Relaxed structures from a DFT study of CH3N(CH3)CH2CH2NCH2 adsorbed on Al-terminated NiAl(100)

They can include metastable forms and reference structures, such as a clean host or a free molecule. Learned potentials proposed many of the starting structures, and made any amorphous part.

A slab (Al48C5H12N2Ni36), relaxed in rev-vdW-DF2 with the first 48 atoms held:
103
Lattice="10.3862 0 0 -3.9947 9.5872 0 0 0 25" pbc="T T F"
Al 1.997 0.4 6
Al 5.992 1.198 6
Al -0.399 1.997 6
Al 3.595 2.796 6
Al 7.59 3.595 6
Al 1.198 4.394 6
Al 5.193 5.193 6
Al -1.198 5.992 6
Al 2.796 6.791 6
Al 6.791 7.59 6
Al 0.399 8.389 6
Al 4.394 9.188 6
Ni 0 0 7.44
Ni 3.995 0.799 7.44
Ni 7.989 1.598 7.44
Ni 1.598 2.397 7.44
Ni 5.593 3.196 7.44
Ni -0.799 3.995 7.44
Ni 3.196 4.794 7.44
Ni 7.19 5.593 7.44
Ni 0.799 6.392 7.44
Ni 4.794 7.19 7.44
Ni -1.598 7.989 7.44
Ni 2.397 8.788 7.44
Al 1.997 0.4 8.881
Al 5.992 1.198 8.881
Al -0.399 1.997 8.881
Al 3.595 2.796 8.881
Al 7.59 3.595 8.881
Al 1.198 4.394 8.881
Al 5.193 5.193 8.881
Al -1.198 5.992 8.881
Al 2.796 6.791 8.881
Al 6.791 7.59 8.881
Al 0.399 8.389 8.881
Al 4.394 9.188 8.881
Ni 0 0 10.321
Ni 3.995 0.799 10.321
Ni 7.989 1.598 10.321
Ni 1.598 2.397 10.321
Ni 5.593 3.196 10.321
Ni -0.799 3.995 10.321
Ni 3.196 4.794 10.321
Ni 7.19 5.593 10.321
Ni 0.799 6.392 10.321
Ni 4.794 7.19 10.321
Ni -1.598 7.989 10.321
Ni 2.397 8.788 10.321
Al -1.218 6.009 11.741
Al 2.804 6.79 11.716
Al 6.798 7.622 11.749
Al 1.999 0.446 11.825
Al 5.958 1.186 11.784
Al -0.378 2.012 11.799
Al 3.591 2.747 11.822
Al 7.611 3.595 11.764
Al 1.217 4.332 11.781
Al 5.188 5.17 11.754
Al 0.385 8.414 11.768
Al 4.397 9.203 11.769
Ni 0.815 6.36 13.051
Ni 4.804 7.18 13.081
Ni 7.958 1.584 13.185
Ni 5.647 3.213 13.204
Ni 3.18 4.752 13.25
Ni 7.172 5.59 13.236
Ni -1.625 8.019 13.237
Ni -0.774 4.098 13.251
Ni 2.357 8.78 13.286
Ni 0.018 0.087 13.356
Ni 3.988 0.674 13.476
Ni 1.617 2.389 13.545
Al 2.897 6.786 14.482
Al 6.689 7.576 14.53
Al 6.028 1.215 14.64
Al -0.506 2.091 14.605
Al 3.697 2.818 14.64
Al 7.609 3.6 14.635
Al 5.186 5.208 14.636
Al -1.262 6.046 14.596
Al 4.385 9.163 14.609
Al 1.19 4.53 14.716
Al 0.415 8.128 14.653
Al 2.011 0.299 14.788
N -0.209 6.762 16.119
C 0.744 5.622 16.431
H -2.807 7.725 16.886
N 2.118 0.035 16.968
H 1.64 6.016 16.954
H 4.235 0.256 17.129
H 0.009 0.235 17.163
H 0.925 1.774 17.208
H 0.231 4.955 17.154
H 3.302 1.751 17.322
C -0.743 7.275 17.402
C -1.964 8.192 17.431
C 0.923 0.723 17.531
C 3.317 0.678 17.558
H -1.072 6.403 18
H 0.09 7.725 17.977
H -2.261 8.234 18.497
H 0.949 0.676 18.635
H 3.316 0.542 18.654

A slab (Al48C5H12N2Ni36), relaxed in rev-vdW-DF2 with the first 48 atoms held:
103
Lattice="10.3862 0 0 -3.9947 9.5872 0 0 0 25" pbc="T T F"
Al 1.997 0.4 6
Al 5.992 1.198 6
Al -0.399 1.997 6
Al 3.595 2.796 6
Al 7.59 3.595 6
Al 1.198 4.394 6
Al 5.193 5.193 6
Al -1.198 5.992 6
Al 2.796 6.791 6
Al 6.791 7.59 6
Al 0.399 8.389 6
Al 4.394 9.188 6
Ni 0 0 7.44
Ni 3.995 0.799 7.44
Ni 7.989 1.598 7.44
Ni 1.598 2.397 7.44
Ni 5.593 3.196 7.44
Ni -0.799 3.995 7.44
Ni 3.196 4.794 7.44
Ni 7.19 5.593 7.44
Ni 0.799 6.392 7.44
Ni 4.794 7.19 7.44
Ni -1.598 7.989 7.44
Ni 2.397 8.788 7.44
Al 1.997 0.4 8.881
Al 5.992 1.198 8.881
Al -0.399 1.997 8.881
Al 3.595 2.796 8.881
Al 7.59 3.595 8.881
Al 1.198 4.394 8.881
Al 5.193 5.193 8.881
Al -1.198 5.992 8.881
Al 2.796 6.791 8.881
Al 6.791 7.59 8.881
Al 0.399 8.389 8.881
Al 4.394 9.188 8.881
Ni 0 0 10.321
Ni 3.995 0.799 10.321
Ni 7.989 1.598 10.321
Ni 1.598 2.397 10.321
Ni 5.593 3.196 10.321
Ni -0.799 3.995 10.321
Ni 3.196 4.794 10.321
Ni 7.19 5.593 10.321
Ni 0.799 6.392 10.321
Ni 4.794 7.19 10.321
Ni -1.598 7.989 10.321
Ni 2.397 8.788 10.321
Al 1.994 0.437 11.742
Al 6.733 7.59 11.737
Al 0.424 8.373 11.746
Al 5.992 1.169 11.777
Al -0.393 2.042 11.797
Al 3.591 2.794 11.785
Al 7.607 3.617 11.756
Al 1.206 4.353 11.798
Al 5.191 5.201 11.783
Al -1.181 5.986 11.751
Al 2.795 6.769 11.774
Al 4.392 9.189 11.783
Ni -1.648 8.025 13.043
Ni 0.054 0.076 13.249
Ni 3.963 0.743 13.24
Ni 7.972 1.663 13.205
Ni 5.626 3.183 13.158
Ni 7.237 5.615 13.242
Ni 0.828 6.338 13.246
Ni 3.227 4.761 13.328
Ni 4.674 7.148 13.32
Ni 1.657 2.304 13.371
Ni -0.861 4.107 13.352
Ni 2.42 8.713 13.352
Al 6.705 7.602 14.476
Al 0.391 8.351 14.519
Al 4.438 9.27 14.547
Al 5.978 1.19 14.621
Al -0.426 2.045 14.64
Al 3.685 2.749 14.635
Al 1.189 4.339 14.593
Al 5.258 5.149 14.626
Al -1.218 6.23 14.643
Al 2.02 0.262 14.735
Al 7.554 3.611 14.66
Al 2.755 6.732 14.763
N -0.577 7.616 16.062
C -1.445 8.79 16.462
H 0.249 5.911 16.997
N 2.688 6.894 17
H 4.788 7.198 17.104
H -2.309 8.434 17.058
H 3.81 8.699 17.097
H -0.848 9.452 17.12
C 0.121 6.987 17.209
H 1.521 8.645 17.195
H 1.969 4.896 17.28
H 3.733 5.074 17.282
C 3.865 7.666 17.475
C 2.794 5.543 17.61
C 1.479 7.602 17.557
H -0.538 7.049 18.091
H 3.876 7.689 18.58
H 2.783 5.628 18.711
H 1.615 7.626 18.655

A slab (Al48C5H12N2Ni36), relaxed in rev-vdW-DF2 with the first 48 atoms held:
103
Lattice="10.3862 0 0 -3.9947 9.5872 0 0 0 25" pbc="T T F"
Al 1.997 0.4 6
Al 5.992 1.198 6
Al -0.399 1.997 6
Al 3.595 2.796 6
Al 7.59 3.595 6
Al 1.198 4.394 6
Al 5.193 5.193 6
Al -1.198 5.992 6
Al 2.796 6.791 6
Al 6.791 7.59 6
Al 0.399 8.389 6
Al 4.394 9.188 6
Ni 0 0 7.44
Ni 3.995 0.799 7.44
Ni 7.989 1.598 7.44
Ni 1.598 2.397 7.44
Ni 5.593 3.196 7.44
Ni -0.799 3.995 7.44
Ni 3.196 4.794 7.44
Ni 7.19 5.593 7.44
Ni 0.799 6.392 7.44
Ni 4.794 7.19 7.44
Ni -1.598 7.989 7.44
Ni 2.397 8.788 7.44
Al 1.997 0.4 8.881
Al 5.992 1.198 8.881
Al -0.399 1.997 8.881
Al 3.595 2.796 8.881
Al 7.59 3.595 8.881
Al 1.198 4.394 8.881
Al 5.193 5.193 8.881
Al -1.198 5.992 8.881
Al 2.796 6.791 8.881
Al 6.791 7.59 8.881
Al 0.399 8.389 8.881
Al 4.394 9.188 8.881
Ni 0 0 10.321
Ni 3.995 0.799 10.321
Ni 7.989 1.598 10.321
Ni 1.598 2.397 10.321
Ni 5.593 3.196 10.321
Ni -0.799 3.995 10.321
Ni 3.196 4.794 10.321
Ni 7.19 5.593 10.321
Ni 0.799 6.392 10.321
Ni 4.794 7.19 10.321
Ni -1.598 7.989 10.321
Ni 2.397 8.788 10.321
Al 1.992 0.39 11.789
Al 5.953 1.231 11.782
Al -0.387 1.97 11.774
Al 3.597 2.785 11.795
Al 7.596 3.601 11.761
Al 1.243 4.362 11.766
Al 5.194 5.191 11.757
Al -1.206 6.006 11.772
Al 2.794 6.797 11.753
Al 6.8 7.605 11.766
Al 0.368 8.392 11.767
Al 4.402 9.197 11.765
Ni -0.737 3.977 13.135
Ni 7.947 1.602 13.237
Ni 7.152 5.628 13.231
Ni 0.819 6.335 13.196
Ni 4.814 7.172 13.183
Ni 2.362 8.842 13.16
Ni 1.617 2.315 13.343
Ni 5.635 3.289 13.287
Ni 3.249 4.839 13.276
Ni 6.399 9.563 13.329
Ni 3.9 0.76 13.363
Ni -1.648 7.993 13.355
Al 0.43 8.311 14.542
Al 5.959 1.229 14.616
Al -0.452 2.014 14.589
Al 3.636 2.833 14.576
Al 7.668 3.637 14.588
Al 1.224 4.378 14.606
Al -1.189 5.928 14.59
Al 2.793 6.853 14.575
Al 4.343 9.152 14.586
Al 6.751 7.574 14.681
Al 1.948 0.354 14.792
Al 5.192 5.224 14.756
N 6.263 7.287 16.43
C 5.619 5.981 16.606
N 1.887 0.215 16.992
H 10.166 0.421 16.993
H 3.195 1.886 17.133
H 6.289 5.273 17.147
H -1.248 7.858 17.115
H 1.453 2.29 17.193
H 4.7 6.085 17.225
H -0.086 9.215 17.196
C 2.215 1.568 17.519
C -1.081 8.867 17.513
C -3.462 9.444 17.569
C 6.523 7.977 17.666
H 7.256 7.422 18.297
H 5.592 7.993 18.276
H 0.526 0.25 18.602
H 2.253 1.54 18.622
H -1.117 8.842 18.616

A slab (Al48C5H12N2Ni36), relaxed in rev-vdW-DF2 with the first 48 atoms held:
103
Lattice="10.3862 0 0 -3.9947 9.5872 0 0 0 25" pbc="T T F"
Al 1.997 0.4 6
Al 5.992 1.198 6
Al -0.399 1.997 6
Al 3.595 2.796 6
Al 7.59 3.595 6
Al 1.198 4.394 6
Al 5.193 5.193 6
Al -1.198 5.992 6
Al 2.796 6.791 6
Al 6.791 7.59 6
Al 0.399 8.389 6
Al 4.394 9.188 6
Ni 0 0 7.44
Ni 3.995 0.799 7.44
Ni 7.989 1.598 7.44
Ni 1.598 2.397 7.44
Ni 5.593 3.196 7.44
Ni -0.799 3.995 7.44
Ni 3.196 4.794 7.44
Ni 7.19 5.593 7.44
Ni 0.799 6.392 7.44
Ni 4.794 7.19 7.44
Ni -1.598 7.989 7.44
Ni 2.397 8.788 7.44
Al 1.997 0.4 8.881
Al 5.992 1.198 8.881
Al -0.399 1.997 8.881
Al 3.595 2.796 8.881
Al 7.59 3.595 8.881
Al 1.198 4.394 8.881
Al 5.193 5.193 8.881
Al -1.198 5.992 8.881
Al 2.796 6.791 8.881
Al 6.791 7.59 8.881
Al 0.399 8.389 8.881
Al 4.394 9.188 8.881
Ni 0 0 10.321
Ni 3.995 0.799 10.321
Ni 7.989 1.598 10.321
Ni 1.598 2.397 10.321
Ni 5.593 3.196 10.321
Ni -0.799 3.995 10.321
Ni 3.196 4.794 10.321
Ni 7.19 5.593 10.321
Ni 0.799 6.392 10.321
Ni 4.794 7.19 10.321
Ni -1.598 7.989 10.321
Ni 2.397 8.788 10.321
Al 2.024 0.407 11.748
Al -0.364 2.011 11.741
Al 6.003 1.179 11.77
Al 3.59 2.815 11.767
Al 7.573 3.603 11.762
Al 1.19 4.413 11.774
Al 5.178 5.209 11.78
Al -1.195 5.989 11.782
Al 2.783 6.798 11.806
Al 6.758 7.564 11.768
Al 0.418 8.391 11.791
Al 4.385 9.143 11.774
Ni 0.041 0.015 13.149
Ni 8.079 1.576 13.118
Ni -1.645 7.985 13.145
Ni 5.546 3.229 13.232
Ni -0.829 3.98 13.203
Ni 4.013 0.876 13.253
Ni 1.631 2.384 13.257
Ni 3.181 4.809 13.256
Ni 7.141 5.564 13.304
Ni 0.816 6.432 13.396
Ni 4.737 7.13 13.393
Ni 2.419 8.72 13.392
Al 6.083 1.229 14.538
Al 1.99 0.365 14.604
Al -0.377 1.989 14.621
Al 7.601 3.517 14.596
Al 1.146 4.359 14.557
Al -1.247 5.99 14.614
Al 6.802 7.622 14.597
Al 0.299 8.463 14.582
Al 4.478 9.241 14.576
Al 3.569 2.775 14.709
Al 5.185 5.153 14.727
Al 2.79 6.752 14.849
N 4.583 4.741 16.434
C 4.122 3.36 16.565
H 4.934 2.681 16.926
N 2.801 6.989 17.042
H 4.832 7.538 16.993
H 1.282 8.483 17.05
H 2.952 9.114 17.074
H 3.302 3.277 17.309
H 2.193 4.971 17.329
H 0.873 6.174 17.331
C 2.293 8.322 17.456
C 4.193 6.884 17.61
C 4.758 5.468 17.67
C 1.904 5.976 17.655
H 5.825 5.566 17.975
H 4.266 4.911 18.488
H 4.177 7.302 18.633
H 2.251 8.376 18.558
H 1.959 6.039 18.757
